| crystal | case | theory | remark | result |
|---|---|---|---|---|
| α-cristobalite SiO₂(101) with 4.9 Q3 silanols (single Si-OH) per nm² | reaction O-H* + SiMe2(NMe2)2 → O-SiMe2(NMe2)* + HNMe2 (first ligand exchange), 1.63 nm² slab cell | RPBE//r²SCAN+rVV10 | r2SCAN+rVV10 missed its lab check on barriers; a higher saddle may lie on the way | forward reaction barrier from the adsorbed state 0.69 eV; ΔE‡ measured from the infinitely separated reactants 0.83 eV |
| H-terminated Si(001)-(2×1) stepped surface whose SB step edges are not rebonded | reaction SiH3(g) + H* → SiH4(g) (abstraction by a radical) at a surface Si atom at a step's edge, 4.73 nm² slab cell | HSE06-D3(BJ)//r²SCAN+rVV10 | r2SCAN+rVV10 missed its lab check on barriers; a barrierless path may exist; the surface has already gained unpaired spins | forward reaction barrier from the adsorbed state 0.23 eV; energetic span of the reaction path, desorption included (largest rise from any state to a later one) 0.33 eV |